Simulation summary

Within DFT (r2SCAN), an O atom (bonded to 1 In and 3 Zn; 3.07 Å from the defect) at an O vacancy holding two H (charge +2; as one H on metal and a hydroxyl; the missing O was bonded to 2 In and 1 Ga; nearest metals Ga at 1.8 Å, In at 2.4 Å, Zn at 2.9 Å, In at 3.0 Å and In at 3.7 Å) in amorphous InGaZnO4 (cooled at 270 K/ps) (remark: not checked against measurements; a learned potential made the glass; without the cell's charged background, about 0.2 eV higher per unit of positive charge; with the core hole its sign may differ) is found to have an initial-state O 1s binding-energy shift (relative to its element's mean in the defect-free film) of -0.09 eV and an initial-state O 1s binding-energy shift (relative to the same atom without the defect) of -0.04 eV.